DFT results

* In2Al3NAs3Sb [#8]: DFT-r2SCAN volume 22.7 Å^3/atom
* SnAgScS3 [#63], (010)-oriented surface, 13.7-Å-thick slab: GAM electron affinity χ 3.98 eV
* antiferroelectric NaCN [Pmmn], P substituting for N, 1 in 16: DFT-r2SCAN substitution energy 3.07 eV
* TiCuGe [#62], (010)-oriented surface, 9.5-Å-thick slab: DFT-PBEsol γ_surf 2.00 J m-2
* ScY2Mg [#99], neutral vacant yttrium site (Vac_Y) (next to 4 Sc and 8 Y), 32 atoms per supercell, pure elements as reference: PET-OMAD-S (machine-learned potential) E_form 1.88 eV
* Mg2SeTe [#160], (11-20)-oriented surface, 19.7-Å-thick slab: DFT-HSE06 ionization potential (IP) 6.22 eV
* Sn2Ca6O [#164]: MACE-MPA-0 (machine-learned potential) formation enthalpy -1.10 eV/atom
* BeMgGe2P4 [#5]: DFT-r2SCAN E_onset (α = 10 μm⁻¹) 2.459 eV, reflectance at 589 nm 32.65 %, optical constant n at 589 nm 3.658, extinction coefficient κ (λ = 589 nm) 0.160, optical constant n at 193 nm 1.790, extinction coefficient κ (λ = 193 nm) 2.729